First-principles data

Task: estimate the revPBE result for WMo2ReS8 [P-6m2, hexagonal].
Answer: density of electronic states g(E) within roughly 0.4 eV on either side of the Fermi level 0.252 states/eV per atom

Q: What does GGA-PBEsol give for HfNbP2 [P-3m1, trigonal] (P-3m1 ordered phase, 10% dissimilar pairs)?
A: The density of electronic states g(E) within roughly 0.4 eV on either side of the Fermi level is 0.482 states/eV per atom and the total-energy difference E − E(ordered P-6m2) is 15.11 meV atom⁻¹.

Q: What does rev-vdW-DF2 give for AlBSb2 [C2/m, monoclinic]?
A: The density of electronic states g(E) within roughly 0.4 eV on either side of the Fermi level is 0.183 states/eV per atom.

Q: What does RPBE give for Pt2NiAg2Cu7 [Pmm2, orthorhombic]?
A: The density of electronic states g(E) within roughly 0.4 eV on either side of the Fermi level is 0.452 states/eV per atom.

Q: What does GGA-PBE give for Nb3MoS8 [Cm, monoclinic] (biaxially strained by -1.2% in the (100) plane)?
A: The density of electronic states g(E) within roughly 0.4 eV on either side of the Fermi level is 0.507 states/eV per atom.

Task: estimate the GGA-PBE result for LaMn4Zn8 [I4/mmm].
Answer: density of electronic states g(E) within roughly 0.4 eV on either side of the Fermi level 0.853 states/eV per atom, spin polarization P close to the Fermi level -30.37 % and maximum atom-resolved spin moment 2.669 Bohr magnetons

Q: What does LDA give for Zr4S5Se3 [Pm, monoclinic]?
A: The density of electronic states g(E) within roughly 0.4 eV on either side of the Fermi level is 0.255 states/eV per atom.

Q: What does r²SCAN give for Y5Si3C [P6_3/mcm, hexagonal] (remark: doubtful: the average over energy may be far from the value at the Fermi level itself, and can even change the other way)?
A: The density of electronic states g(E) within roughly 0.4 eV on either side of the Fermi level is 0.497 states/eV per atom.

Task: estimate the GGA-PBEsol result for Ga3N2P [P3m1, trigonal].
Answer: density of electronic states g(E) within roughly 0.4 eV on either side of the Fermi level 0.066 states/eV per atom

Q: What does GGA-PBE give for InGaTeSe [P2/m, monoclinic] (uniaxial [001] strain of +1.6%)?
A: The density of electronic states g(E) within roughly 0.4 eV on either side of the Fermi level is 0.388 states/eV per atom, the energy relative to the unstrained structure is 0.636 meV atom⁻¹ and the uniaxial stress (+ tensile, − compressive) is 0.542 GPa.

Task: estimate the GGA-PBE result for YCu4Al8 [I4/mmm, tetragonal] (uniaxial [110] strain of +3%).
Answer: density of electronic states g(E) within roughly 0.4 eV on either side of the Fermi level 0.292 states/eV per atom, energy relative to the unstrained structure 6.495 meV atom⁻¹ and uniaxial stress (+ tensile, − compressive) 4.453 GPa

Q: What does r²SCAN give for SnSi11 [P3m1] (-2.25% biaxial strain in the (0001) plane, other dimensions held)?
A: The density of electronic states g(E) within roughly 0.4 eV on either side of the Fermi level is 0.069 states/eV per atom and the average in-plane stress (σ_xx + σ_yy)/2 (tensile > 0) is -5.694 GPa.